| Crystal | Space group | Case | experimental value | Theory | Remark | Result |
|---|---|---|---|---|---|---|
| K<sub>2</sub>BeO<sub>2</sub> | P2<sub>1</sub>/c | - | - | hybrid DFT (HSE06) | - | calculated smallest valence-to-conduction band gap at the same k-point 4.818 eV |
| LaSO | Cmce | (110) surface, 10.7 Å film | - | DFT (r2SCAN) | - | mean NN distance 2.217 Å; slab thickness d between the centres of the outermost atoms 9.956 Å; minimum distance between any two atoms 2.090 Å |
| TiTa<sub>2</sub>Ru<sub>5</sub>Al<sub>2</sub> | P4/mmm | - | - | DFT (LDA) | - | formation energy -0.62 eV atom⁻¹ |
| metacinnabar (mercury(II) sulfide) | - | As<sub>Hg</sub> defect, substitution level 1/27 | - | PET-OMat-S (machine-learned potential) | - | ΔE<sub>sub</sub> 0.79 eV |
| KAgC2 | P4/mmm | Cu substituting for Ag, 1 in 8 | - | DFT (r2SCAN) | - | unit-cell edge length a 4.253 Å; lattice constant c 5.251 Å; average nearest-neighbor distance at the 2-coordinate dopant site 1.892 Å; ΔV<sub>atom</sub>/V<sub>atom</sub> -0.824 % |
| CoPtNi<sub>3</sub>Al<sub>3</sub> | P4mm | - | - | PET-OMat-S (machine-learned potential) | without LO-TO splitting | maximum zone-center phonon frequency (no LO-TO splitting) 357 cm^-1 |
| silver aluminium diselenide | P4<sub>2</sub>/m | - | AgAlSe2 (chalcopyrite, I-42d): band gap 2.55 eV | DFT (r2SCAN) | - | calculated largest E<sub>g</sub> near the Fermi energy 2.845 eV; calculated HOMO-LUMO gap 2.845 eV |
| Sc<sub>2</sub>Ni<sub>3</sub>Zn | P6<sub>3</sub>/mmc | Mg<sub>Sc</sub> defect, substitution level 1/12 | - | DFT (r2SCAN) | - | unit-cell edge length a 4.989 Å; lattice constant c 7.790 Å; average nearest-neighbor distance at the 16-coordinate dopant site 2.903 Å; ΔV<sub>atom</sub>/V<sub>atom</sub> -0.375 % |
| CaAuZn3 | - | (100) film, about 8 Å thick | - | DFT (r2SCAN) | doubtful | density of states within about 0.2 eV of the Fermi energy 0.462 states/eV per atom |
| Na<sub>2</sub>Cu<sub>2</sub>ZrS<sub>4</sub> | C2/m | - | - | hybrid DFT (HSE06) | - | minimum distance between any two atoms 2.288 Å |
| SnSi<sub>2</sub>N<sub>4</sub> | Cc | O<sub>N</sub> defect (site 2 of 4), substitution level 1/16 | - | DFT (r2SCAN) | - | ΔE<sub>sub</sub> -1.12 eV |
| Co<sub>25</sub>Pb<sub>2</sub> | R-3m | long dopant–dopant distance | - | DFT (LDA) | - | density of states within about 0.4 eV of the Fermi energy 1.247 states/eV per atom; degree of spin polarisation around E<sub>F</sub> -56.62 %; maximum local spin moment 1.591 μB |
| Ni2CuSb | Fm-3m | (110) surface, 10.4 Å film | - | DFT (r2SCAN) | - | density of states within about 0.2 eV of the Fermi energy 0.584 states/eV per atom |
| Pd<sub>2</sub>AgSn | P4/mmm | Pd<sub>Sn</sub><sup>0</sup> defect, 32-atom supercell | - | DFT-PBEsol | - | average displacement of first-nearest-neighbor atoms away from the defect site -0.007 Å; max. displacement of host atoms 0.087 Å |
| KTlCdSiS<sub>4</sub> | I222 | - | - | hybrid DFT (HSE06) | - | cell volume per atom 24.9 Å^3/atom |
| Sc<sub>3</sub>Rh | Pnma | (0 1 0) surface, slab thickness = 4.2 Å | - | hybrid DFT (HSE06) | doubtful: it includes the strain energy of another functional's geometry | surface energy σ 1.30 J m⁻² |
| AuGaS<sub>2</sub> | Cc | Sn<sub>Ga</sub> defect, substitution level 1/8 | - | hybrid DFT (HSE06) | - | calculated largest E<sub>g</sub> near the Fermi energy 0.757 eV; calculated HOMO-LUMO gap 0.757 eV; total magnetic moment per cell 1 μB; maximum local spin moment 0.179 μB |
| Cs2CdGeS2O2 | C2 | - | - | DFT (r2SCAN) | - | CBM effective mass 0.38 m₀ |
| Cd<sub>3</sub>Zn<sub>4</sub>S<sub>7</sub> | Cm | V<sub>S</sub><sup>0</sup> defect (site 4 of 7), 28-atom supercell | - | DFT (r2SCAN) | - | average displacement of first-nearest-neighbor atoms away from the defect site -0.281 Å; max. displacement of host atoms 0.677 Å |
| WCo<sub>4</sub>NiSi<sub>9</sub> | R3m | V<sub>Co</sub><sup>0</sup> defect (site 1 of 4), 45-atom supercell | - | AM05 | - | density of states within about 0.4 eV of the Fermi energy 0.336 states/eV per atom |
| BaMg<sub>4</sub>GeSi<sub>2</sub> | P4/mmm | Mg<sub>Si</sub><sup>0</sup> defect, 32-atom supercell | - | hybrid DFT (HSE06) | - | density of states within about 0.4 eV of the Fermi energy 0.156 states/eV per atom |
| Ba<sub>3</sub>Ru<sub>2</sub>BiO<sub>9</sub> | P-3m1 | V<sub>Ru</sub><sup>0</sup> defect, 30-atom cell, chemical potentials of the pure elements | - | hybrid DFT (HSE06) | doubtful: it includes the strain energy of another functional's geometry | defect formation enthalpy ΔH<sub>f</sub> 3.67 eV |
| BaYF<sub>5</sub> | C2/c | Cd<sub>Y</sub> defect, substitution level 1/4 | - | EV93 | - | total magnetic moment per cell 1.001 μB; maximum local spin moment 0.124 μB |
| rocksalt ytterbium(III) phosphide | - | V<sub>P</sub><sup>0</sup> defect, 32-atom supercell | - | DFT-PBEsol | - | density of states within about 0.4 eV of the Fermi energy 5.520 states/eV per atom |